First-principles data

When VPdCuP2 (space group P-4m2) is calculated with r2SCAN+rVV10 (remark: the magnetic order is undecided), the largest atom-resolved magnetic moment is 1.02 μB, the magnetization is 0.00 T, the absolute DOS spin polarization at EF is 0.00 % and the FM stabilisation energy against the most favourable competing order is -4 meV per magnetic atom.
When Fe2CuAuP2 (iron copper gold phosphide) (space group Cm) is calculated with r2SCAN+rVV10 (remark: the magnetic order is undecided), the largest atom-resolved magnetic moment is 2.58 μB, the magnetization is 0.18 T, the absolute DOS spin polarization at EF is 17 % and the FM stabilisation energy against the most favourable competing order is -43 meV per magnetic atom.
We ran r2SCAN+rVV10 on BaNb2Co2As4 (barium niobium cobalt arsenide) (space group Pmna) (remark: the magnetic order is undecided) and found that its largest atom-resolved magnetic moment is 1.16 μB, its magnetization is 0.00 T, its absolute DOS spin polarization at EF is 0.00 % and its FM stabilisation energy against the most favourable competing order is -2 meV per magnetic atom.
When La2NiInO6 (space group P21/c) is calculated with r2SCAN+U (remark: the magnetic order is undecided), the largest atom-resolved magnetic moment is 1.11 μB, the magnetization is 0.09 T and the FM stabilisation energy against the most favourable competing order is 0.0 meV per magnetic atom.
We ran r2SCAN+rVV10 on MgNi4S5 (magnesium nickel sulfide) (space group P6_3/mmc) and found that its largest atom-resolved magnetic moment is 1.33 μB and its magnetization is 0.00 T.
When Bi3O18Os3Rb2Sc2Ti (space group P3) is calculated with HSE06, the largest atom-resolved magnetic moment is 1.35 μB, the magnetization is 0.00 T and the FM stabilisation energy against the most favourable competing order is -63.7 meV per magnetic atom.
When the Mn-Cu compound MnCu2 (space group Cmme) is calculated with r2SCAN, the largest atom-resolved magnetic moment is 3.75 μB, the magnetization is 0.00 T, the absolute DOS spin polarization at EF is 0.00 % and the FM stabilisation energy against the most favourable competing order is -140 meV per magnetic atom.
We ran r2SCAN on Y5N4 (space group P-3m1) and found that its largest atom-resolved magnetic moment is 0.37 μB, its magnetization is 0.01 T, its absolute DOS spin polarization at EF is 3 % and its FM stabilisation energy against the most favourable competing order is 11 meV per magnetic atom.